Calculated properties

With PBEsol, we obtain for Cs3In2I5 [C2/m, No. 12] an electron effective mass of 0.74 mₑ.